DFT results

r2SCAN run on CsAcGeO₄ (P2₁/m) finished: field gradient Vzz (Cs) = 5.00 ×10²¹ V/m², field gradient's asymmetry (Cs) = 0.50, quadrupole coupling size (Cs) = 0.415 MHz, highest NQR line (Cs) = 0.087 MHz, field gradient Vzz (Ac) = 22.7 ×10²¹ V/m², field gradient's asymmetry (Ac) = 0.98
r2SCAN run on PaCuPO (P4/nmm) finished: field gradient Vzz (O) = 1.01 ×10²¹ V/m², field gradient's asymmetry (O) = 0.00, quadrupole coupling size (O) = 0.627 MHz, highest NQR line (O) = 0.188 MHz